When Sr2Ca2P2O (I4/mmm, #139) is calculated with r2SCAN shifted to the HSE06 gap, the refractive index extrapolated to infinite wavelength is 2.51, the clamped-ion dielectric permittivity ε(∞) is 6.30, the real part of the complex refractive index at 589 nm is 2.84, the double refraction at long wavelengths is 0.073, the birefringence Δn at 589 nm is 0.193 and the direct optical absorption onset E_onset at 1 μm⁻¹ is 1.90 eV.

When RaZnAm2S5 (I4/mcm, #140) is calculated with r²SCAN, the principal EFG component Vzz at the Ra site is -7.73 ×10²¹ V/m², the η of the EFG at Ra is 0.00, the principal EFG component Vzz at the Zn site is -3.11 ×10²¹ V/m², the η of the EFG at Zn is 0.00, the magnitude of CQ(Zn) is 9.18 MHz and the highest ν_NQR(Zn) is 2.76 MHz.